## bare Cu(111), surface Cu atom (bonded to 9 Cu, and to Mg of the adsorbate; level with the adsorbate-free surface's top heavy atom; one of 3 alike) beside reacted MgCp2 (split into C5H5Mg (on Cu) and C5H5 (on Cu)), coverage 1.14 per nm²
r2SCAN ΔSCF on r2SCAN+rVV10 geometries results
remark: its lab check passed, but had no case like this; other products may be lower
BE(Cu 2p3/2) relative to the Fermi edge with single-line experimental calibration: 932.75 eV
binding energy offset of the copper 2p3/2 photoemission peak from the substrate's own peak: -0.06 eV
Cu 2p3/2 CLS in the initial-state approximation, relative to the substrate peak: -0.06 eV
final-state component of the Cu 2p3/2 CLS (referenced to the substrate line): 0.00 eV